Calculated properties

compound; symmetry; method; calculated energy band gap [eV]
BiAc2Li4Cs2Sb3; Cm, No. 8; PBEsol; 0.71